DFT results

crystal & space group & theory & remark & highest-frequency Γ mode without LO–TO splitting [cm-1] \\
\hline
BaMg2PAs & P4mm, no. 99 & PET-OMat-S+D3(BJ) (machine-learned potential) & without LO-TO splitting & 379 \\
In2GaAlO6 & R3 & GGA-PBEsol & without LO-TO splitting & 646 \\